Simulation summary

| crystal | system | method | remark | result |
|---|---|---|---|---|
| tetragonal P4mm PbZr₀.₅Ti₀.₅O₃(001) ferroelectric capacitor with Pt(001) electrodes under short-circuit boundary conditions | 16 cation planes thick, ending in (Zr,Ti)O2 below and PbO above, ordered alloy, fcc Pt strained to fit the film, abrupt single-domain model, polarized away from the top interface | RPBE on r2SCAN+rVV10 geometries | not checked against measurements | E_z in the film (+z along the out-of-plane polarization) -3.3 MV/cm |
| shorted capacitor of tetragonal (P42/nmc) HfO2 (100) between RuAl(110) electrodes | 8 cation planes thick, clamped to the polar phase's lattice, pseudocubic indices, fourfold axis in the plane along the polar phase's long axis, CsCl-type RuAl strained to fit the film, abrupt single-domain model | RPBE on r2SCAN+rVV10 geometries | not checked against measurements; the film's middle turned polar | OOP electric field magnitude in the film 0.9 MV/cm |